DFT results

r²SCAN gives an O vacancy (charge +2) in amorphous InGaZnO$_4$ quenched at 270 K/ps (remark: not checked against measurements; a learned potential made the glass; with the core hole its sign may differ; some sites aren't minima in HSE06; some sites include a lasting rearrangement of the glass) a 1σ spread of the initial-state O 1s core-level shift over 34 defect sites, each averaged over all O within 4 Å of the defect, referenced to the same atoms without the defect of 0.15 eV. ωB97X-D3(BJ) predicts that the gas-phase protolysis Sc(acac)3 + HCl → Sc(acac)2Cl + Hacac (Hacac: acetylacetone (enol), acac: acetylacetonate) has a ΔS of reaction at 1 bar and 298 K of 42.8 J/(mol K) and a ZPE contribution to the enthalpy of reaction of 13.4 kJ/mol. HSE06-D3(BJ)//r2SCAN+rVV10 predicts that the reaction O-Zr(C5H5)(NMe2)2* + NH3 → O-Zr(NH2)(NMe2)2* + CpH (co-reactant's ligand exchange; following O-H* + ZrCp(NMe2)3 → O-Zr(C5H5)(NMe2)2* + HNMe2; the grafted Zr is bonded to one O of the surface) on OH-terminated α-cristobalite SiO$_2$(101) with 4.9 OH nm⁻² as single silanols (cell area 1.63 nm²) (remark: r2SCAN+rVV10 missed its lab check on barriers; a barrierless path may exist; a higher saddle may lie on the way) has an activation energy E$_a$ measured from the adsorbed state of 1.67 eV, a ΔE‡ relative to separated reactants of 1.00 eV, a reverse activation energy relative to the adsorbed products of 0.43 eV and an effective activation barrier E$_{eff}$ (maximum height of any state above any preceding state, desorption included) of 1.81 eV. PBEsol gives diffusion of the interstitial H along the coincidence interface of Al-terminated θ-CuAl2(001) with O-terminated α-quartz SiO2(0001) (near-coincidence 3:5 cell, rotated through 15°, SiO$_2$ layer under 3.5% and -0.4% in-plane strain) (remark: the same calculation in r2SCAN missed its lab check; an idealized interface) a segregation energy referenced to the identical defect in bulk CuAl$_2$ (negative values favor segregation) of -0.68 eV. HSE06 gives an Al–B defect pair (Al$_\text{Si}$–B$_\text{Si}$) in beta-silicon nitride (charge -1, spin 1/2, about Cs symmetry, nucleus: N with 3 Si at 1.73 to 1.75 Å, 2.84 Å from the atom with the most spin, mean of 2 alike) a ¹⁴N Fermi contact hyperfine constant of 4.51 MHz, a dipolar hyperfine coupling T of ¹⁴N (A∥ = A$_{iso}$ + 2T) of 3.70 MHz, a ¹⁴N quadrupole coupling constant e²qQ/h of -1.72 MHz, a quadrupolar asymmetry parameter η$_Q$ of 0.06, a N↑ − N↓ in the atom's Voronoi cell of 0.062 electrons and an integrated s spin density inside the atomic PAW sphere of 0.002 electrons. r2SCAN+rVV10//rev-vdW-DF2 predicts that the elementary step SiF$_4$* → SiF$_3$* + F* on RuSi(110) (CsCl structure, Ru/Si termination) precovered with 12.3 F nm⁻² (supercell area of 0.97 nm²) (remark: the same calculation in rev-vdW-DF2 missed its lab check on clean surfaces' barriers; the layer has a lower arrangement that the search missed; the surface itself rearranges; counts from the reactant's rearranged layer; may include a further rebuilding of the surface; it binds differently on the clean surface) has a change in transition-state energy from the clean surface, with both energies relative to the gas of 0.87 eV. collision-limit rate theory on PW6B95-D3(BJ)//ωB97X-D3(BJ) predicts that the vapour-phase abstraction Al(CH$_3$CH(CH$_3$)O)(CH$_3$)$_2$ + Br → Al(CH$_3$CH(CH$_2$)O)(CH$_3$)$_2$ + HBr (remark: no saddle was found, and the real rate may be far lower; the pair may be trapped as a complex) has an upper limit to log₁₀ k at 100 °C (high-pressure limit, k in cm³ molecule⁻¹ s⁻¹) of -17.1, an upper limit to log₁₀ k at 200 °C (high-pressure limit, k in cm³ molecule⁻¹ s⁻¹) of -15.1, an upper limit to log₁₀ k at 300 °C (high-pressure limit, k in cm³ molecule⁻¹ s⁻¹) of -13.8 and an upper limit to log₁₀ k at 400 °C (high-pressure limit, k in cm³ molecule⁻¹ s⁻¹) of -12.9. r2SCAN+rVV10 gives one Mn atom on free-standing pristine monolayer 1H-WSe$_2$, at 2% biaxial tension (at the saddle point for penetration through the sheet) an atom-to-midplane distance of the sheet of 2.13 angstrom, a QTAIM charge of Mn of 0.80 e, a μ_Mn (Hirshfeld) of 3.85 μ_B, a spin moment of the whole cell (N↑ − N↓) of 3 μ_B, a nearest-neighbor Mn–Se distance of 2.23 angstrom and a nearest-neighbor Mn–W distance of 2.53 angstrom. HSE06-D3(BJ)//r2SCAN+rVV10 gives the reaction H2O(g) → OH* + H* (dissociative adsorption) at two atoms of one trimer (bare As and bare As) on GaAs(111)B-2×2 free of foreign adsorbates (1.66 nm² supercell) (remark: r2SCAN+rVV10 missed its lab check on barriers) an E$_a$ from the adsorbed state of 2.73 eV, an apparent activation energy (TS relative to the separated reactants) of 2.46 eV and a maximum uphill energy along the reaction pathway, from any state to any later one of 2.73 eV. DD-r2SCAN gives a Li–Mg defect pair (Li$_\text{Ga}$–Mg$_\text{Ga}$) in gallium nitride (net spin moment: 1 μB for charge -2, 0 μB for charge -3) (remark: the pair isn't bound at some charges; such barriers missed their lab check, and real ones can be far lower) a height of the crossing point above the initial-state minimum in the configuration coordinate diagram, electron capture at q = -2 of 0.11 eV, a nonradiative electron capture barrier in the Marcus approximation, charge state -2 before capture of 0.14 eV and a nonradiative hole capture barrier in the Marcus approximation, charge state -3 before capture of 0.74 eV. r²SCAN predicts that the (33-65) twin boundary in WC-type TaN (remark: a lower structure may exist) has a shortest N–N interatomic distance of 2.65 angstrom, a nearest-neighbor N-Ta distance (shortest) of 1.94 angstrom and a shortest Ta–Ta interatomic distance of 2.65 angstrom. r²SCAN gives V_O near the interfaces of a Hf$_{0.5}$Zr$_{0.5}$O$_2$/SiO$_2$ bilayer on Si(001) (0.9 Å into a-SiO$_2$ from interface 2 (first SiO$_2$-Hf$_{0.5}$Zr$_{0.5}$O$_2$ interface), site bonded to 1 Si and 1 Zr) (remark: one site in one model; one charge is only metastable; includes a wider rearrangement of the stack; the same calculation in HSE06 missed its lab check) a +2/+1 CTL with respect to the VBM of Si of 2.90 eV and a +2/0 CTL with respect to the VBM of Si of 1.34 eV.